First-principles data

According to r2SCAN, silver(I) permanganate (space group P2$_1$/c) has a shear modulus of 12.4 GPa, a Young's modulus of 33.3 GPa, a Poisson ratio of 0.34, a density of 4.66 g/cm³, a hydrostatic bulk modulus of 33.0 GPa and a universal anisotropy index of 1.5. In the lab, it shows a density of 4.4 g/cm³.
At the r2SCAN level, Pt$_2$Ni$_3$Y (space group P6/mmm) shows a shear modulus of 76.3 GPa, a Young's modulus of 200 GPa, a Poisson ratio of 0.31, a density of 11.8 g/cm³, a hydrostatic bulk modulus of 175 GPa and a universal anisotropy index of 0.22.
According to r2SCAN, Pd$_6$Mn$_2$B (space group P4/mmm) has a shear modulus of 60.3 GPa, a Young's modulus of 161 GPa, a Poisson ratio of 0.33, a density of 9.69 g/cm³, a hydrostatic bulk modulus of 159 GPa and a universal anisotropy index of 0.48.
According to r2SCAN, Pt$_2$YSi$_2$ (space group P4/nmm) has a shear modulus of 40.1 GPa, a Young's modulus of 111 GPa, a Poisson ratio of 0.39, a density of 10.4 g/cm³, a hydrostatic bulk modulus of 165 GPa and a universal anisotropy index of 3.8.
According to r2SCAN, Zr$_3$HfN (space group Pmn2$_1$) has a shear modulus of 64.2 GPa, a Young's modulus of 165 GPa, a Poisson ratio of 0.28, a density of 8.06 g/cm³, a hydrostatic bulk modulus of 125 GPa and a universal anisotropy index of 0.34.
According to r2SCAN, NbInBa$_4$O$_8$ (space group Cmmm) has a shear modulus of 52.6 GPa, a Young's modulus of 136 GPa, a Poisson ratio of 0.29, a density of 6.34 g/cm³, a hydrostatic bulk modulus of 110 GPa and a universal anisotropy index of 0.13.
At the r2SCAN level, Cu$_2$YAs$_2$ (space group P$\bar{3}$m1) shows a shear modulus of 26.7 GPa, a Young's modulus of 73.3 GPa, a Poisson ratio of 0.37, a density of 6.54 g/cm³, a hydrostatic bulk modulus of 96.3 GPa and a universal anisotropy index of 3.0.
At the r²SCAN+rVV10 level, dilead trioxide (space group Cmcm) shows a shear modulus of 37.2 GPa, a Young's modulus of 97.4 GPa, a Poisson ratio of 0.31, a density of 10.2 g/cm³, a hydrostatic bulk modulus of 81.9 GPa and a universal anisotropy index of 1.9. Experimentally, Pb2O3 (monoclinic, P21/c) has a density of 10.05 g/cm³.